Simulation summary

C₁₃H₁₃F₃N₂O₄S (space group No. 2); r2SCAN+rVV10 shifted to the HSE06 gap; index of refraction at 589 nm for light polarized almost perpendicular to the ac-plane 1.57; refractive index n at 10° from [100] (λ = 589 nm) 1.80; n(589 nm) at 9° from c 1.89
MoBrCl₃ (space group No. 2); r2SCAN+U+rVV10; magnitude of e²qQ/h at the Br site 244 MHz; highest Br NQR frequency 124 MHz
SrBiO(BO₃) (space group No. 12); r²SCAN; electric field gradient Vzz at Sr -2.57 ×10²¹ V/m²; EFG asymmetry parameter η at the Sr site 0.80; magnitude of e²qQ/h at the Sr site 18.9 MHz; highest Sr NQR frequency 2.99 MHz; electric field gradient Vzz at Bi -86.4 ×10²¹ V/m²; EFG asymmetry parameter η at the Bi site 0.40
La₆As₃P₂Te (space group No. 12); r2SCAN+rVV10; 5p-projected local density of states at the Fermi level per eV per tellurium atom 0.042
BaZnF₆ (space group No. 166); r²SCAN; me* 11.00 mₑ
LaScZrIr₂ (space group No. 119); r²SCAN; absorptive part ε2 of the interband dielectric function averaged from 800 to 2500 nm 33
MgV4O10 (space group P-1); r2SCAN+U; calculated bandgap energy 1.68 eV
NbV₅Ru₆ (space group No. 65); r²SCAN; mean atoms-in-molecules (AIM) basin volume for Nb 12.6 Å^3; mean atoms-in-molecules (AIM) basin volume for V 9.5 Å^3; mean atoms-in-molecules (AIM) basin volume for Ru 17.8 Å^3
Zr₂IrAl₃ (space group No. 194); r²SCAN; zirconium 4d occupation number per atom 3.1; mean energy of the filled zirconium 4d states measured from the Fermi level -1.87 eV; iridium 5d occupation number per atom 8.0; mean energy of the filled iridium 5d states measured from the Fermi level -3.21 eV; aluminum 3p occupation number per atom 2.3; mean energy of the filled aluminum 3p states measured from the Fermi level -3.50 eV
Hf2Co2Si (space group Cmmm); r²SCAN; bulk modulus K 132 GPa
BaAu2SiSeS3 (space group P1); r2SCAN+rVV10; ΔE_hull 68 meV per atom; cohesion energy 4.27 eV/atom; crystal density 6.16 g cm⁻³; heat of formation with spin-orbit effects included -0.932 eV/atom
C₂₀H₁₃Cl₂N₃ (space group No. 2); HSE; calculated Eg^dir 4.02 eV; calculated energy gap including spin-orbit interaction 3.92 eV
LaAu₃ (space group No. 59); r²SCAN; Au–Au nearest-neighbor distance 2.86 Å; shortest La–Au distance 3.12 Å
C₁₂H₁₆ClN₅O₂S (space group No. 2); r2SCAN+rVV10; electric field gradient Vzz at S -20.4 ×10²¹ V/m²; EFG asymmetry parameter η at the S site 0.41; magnitude of e²qQ/h at the S site 34.3 MHz; highest S NQR frequency 17.6 MHz; electric field gradient Vzz at Cl 5.46 ×10²¹ V/m²; EFG asymmetry parameter η at the Cl site 0.09
CrCoAlB₂ (space group No. 38); r²SCAN; bulk modulus K 197 GPa
NiSnOS (space group No. 2); r²SCAN; ∂Eg/∂p -18.7 meV/GPa; calculated band gap volume deformation potential 0.56 eV; calculated rate of change of the minimum vertical gap with the natural logarithm of volume -0.67 eV; relative change in magnetic moment per unit volumetric strain, (dM/M)/(dV/V) 0.25; bulk modulus B 30.0 GPa
Ca₂IrPdP₂ (space group No. 26); r²SCAN; intensity reflection coefficient at 450 nm 43 %; intensity reflection coefficient at 550 nm 43 %; intensity reflection coefficient at 633 nm 43 %; intensity reflection coefficient at 650 nm 44 %
Zr₂PdPtAl₂ (space group No. 187); r²SCAN; average volume per atom 17.2 Å³ per atom
Cs₂NpI₄Cl₂ (space group No. 12); r2SCAN+rVV10; shortest Np–Cl distance 2.57 Å; shortest Np–I distance 3.01 Å; shortest Cs–Cl distance 3.53 Å
SrRh₄In₂Ge₄ (space group No. 121); r²SCAN; germanium 4s occupation number per atom 1.4; mean energy of the filled germanium 4s states measured from the Fermi level -8.78 eV; germanium 4p occupation number per atom 2.7; mean energy of the filled germanium 4p states measured from the Fermi level -3.25 eV
Sc₈RhCu₂ (space group No. 12); r²SCAN; total magnetic moment per atom 0.00 Bohr magnetons per atom
Ba3Au2Zn2Sb4 (space group P-3m1); r2SCAN+rVV10; average volume per atom 29.9 Å³ per atom
NaNd2RuO6 (space group P21/c); r²SCAN; electric field gradient Vzz at Na 0.57 ×10²¹ V/m²; EFG asymmetry parameter η at the Na site 0.77; magnitude of e²qQ/h at the Na site 1.44 MHz; highest Na NQR frequency 0.787 MHz; electric field gradient Vzz at Ru 2.03 ×10²¹ V/m²; EFG asymmetry parameter η at the Ru site 0.23
CaPb (space group P4/mmm); r²SCAN; spectral width of the hyperbolic regime 0.06 eV; absorptive part ε2 of the interband dielectric function averaged from 800 to 2500 nm 16
La₅Re₂O₁₂ (space group No. 12); r²SCAN; mean Bader effective charge QB of La 2.15 e; mean Bader effective charge QB of Re 2.28 e; mean Bader effective charge QB of O -1.27 e
Sn₄Sb₃Te (space group No. 65); r2SCAN+rVV10; total DOS at the Fermi energy calculated with SOC 0.41 per eV per atom
Mg₂Rh₄AlSi (space group No. 123); r²SCAN; absorption cross section per unit volume of a small sphere in water from 400 to 700 nm 19 μm²/μm³; absorption cross section per unit volume of a small sphere in water from 700 to 1350 nm 5.9 μm²/μm³
Rb₃PuF₇ (space group No. 8); r2SCAN shifted to the HSE06 gap; refractive index n for 589 nm light polarised nearly normal to the b–c plane 1.44; n(589 nm) at 4° from c 1.45; real part of the refractive index for E ∥ b at 589 nm 1.45
Pd₆Au₅Sn (space group No. 71); r²SCAN; Fermi-level density of states 0.25 per eV per atom
NaCl-type plutonium monobismuthide; r2SCAN+rVV10; plutonium 6d occupation number per atom 2.1; plutonium 5f occupation number per atom 5.3; mean energy of the filled plutonium 5f states measured from the Fermi level -1.29 eV; bismuth 6s occupation number per atom 1.5; mean energy of the filled bismuth 6s states measured from the Fermi level -10.53 eV; bismuth 6p occupation number per atom 3.5
ThRhSb (space group No. 216); r2SCAN+rVV10; ΔE_hull 0.0 meV per atom; cohesion energy 6.15 eV/atom; crystal density 10.18 g cm⁻³; heat of formation with spin-orbit effects included -1.160 eV/atom
K₃TlPu₂S₆ (space group No. 12); r2SCAN+rVV10; calculated bandgap energy 0.27 eV